Simulation summary

cobalt boride Co2B [I4/mcm, no. 140], Si-for-Co substitution, 6.25% Si by GGA-PBEsol => lattice constant a 4.931 Å, lattice constant c 4.144 Å, mean distance from the doped site to its 15 nearest neighbours 2.442 Å, change in volume per atom 0.214 %
NbPt6In [P4/mmm], Ta substituting for Nb, 1 in 4 by r²SCAN => lattice constant a 3.997 Å, lattice constant c 7.976 Å, mean distance from the doped site to its 12 nearest neighbours 2.781 Å, change in volume per atom -0.021 %
yttrium scandium sulfide YSc2S3 [P-3m1, no. 164] by r²SCAN => lattice constant a 3.758 Å, lattice constant c 9.223 Å, density 4.048 g/cm³, mean distance to the nearest neighbour 2.637 Å, shortest distance between two atoms 2.615 Å
Sr2Cu2SSeF2 [P4mm], Zn substituting for Cu, 1 in 8 by r²SCAN => lattice constant a 4.018 Å, lattice constant c 8.827 Å, mean distance from the doped site to its 8 nearest neighbours 2.718 Å, change in volume per atom 2.013 %
CdCN2 [R-3m, no. 166], Mn-for-Cd substitution, 25% Mn by HSE => lattice constant a 3.521 Å, lattice constant c 14.44 Å, mean distance from the doped site to its 6 nearest neighbours 2.288 Å, change in volume per atom -3.048 %
titanium tantalum silicide Ti2TaSi6 [C222, no. 21] by r²SCAN => lattice constant a 4.737 Å, lattice constant b 8.175 Å, lattice constant c 6.561 Å
CaPtGa intermetallic [P-6m2, no. 187] by r²SCAN => lattice constant a 4.281 Å, lattice constant c 4.072 Å
Pd3In intermetallic [Pm-3m, no. 221], Pt-for-In substitution, 12.5% Pt by r²SCAN => lattice constant a 3.994 Å, mean distance from the doped site to its 12 nearest neighbours 2.800 Å, change in volume per atom -0.875 %
D019 Ir3W, Ag-for-Ir substitution, 1 in 18 by r²SCAN => lattice constant a 5.519 Å, lattice constant c 4.413 Å, mean distance from the doped site to its 12 nearest neighbours 2.770 Å, change in volume per atom 0.698 %
TlSbSe2 [P1], P substituting for Se (site 1 of 8), 1 in 16 by GGA-PBEsol => lattice constant a 4.054 Å, lattice constant b 8.929 Å, lattice constant c 12.44 Å, mean distance from the doped site to its nearest neighbour 2.536 Å, change in volume per atom -1.660 %
ordered Y4Ge2.5Sn0.5 [I-4, no. 82] by r²SCAN => lattice constant a 8.948 Å, lattice constant c 8.887 Å
rubidium gold carbide RbAuC2 [P4/mmm, no. 123], Ba-for-Rb substitution, 1 in 8 by r²SCAN => lattice constant a 4.438 Å, lattice constant c 5.184 Å, mean distance from the doped site to its 8 nearest neighbours 3.063 Å, change in volume per atom -2.606 %
Al3BP3As [Pmm2, no. 25], Se-for-As substitution, 1 in 4 by r²SCAN => lattice constant a 3.717 Å, lattice constant b 7.519 Å, lattice constant c 5.318 Å, mean distance from the doped site to its 4 nearest neighbours 2.484 Å, change in volume per atom -0.292 %
ordered ZnSnP0.5As1.5 [C2, no. 5] by r²SCAN => lattice constant a 13.01 Å, lattice constant b 5.818 Å, lattice constant c 5.799 Å
NiBa3Ge2O8 [P-3m1, no. 164], F-for-O substitution (5-fold site), 1 in 16 by GGA-PBEsol => lattice constant a 5.765 Å, lattice constant c 7.310 Å, mean distance from the doped site to its nearest neighbour 1.945 Å, change in volume per atom 1.869 %
Ga5Al3Sb8 [Amm2], B substituting for Al (site 2 of 2), 1 in 6 by r²SCAN => lattice constant a 4.314 Å, lattice constant b 17.22 Å, lattice constant c 12.17 Å, mean distance from the doped site to its 4 nearest neighbours 2.366 Å, change in volume per atom -2.808 %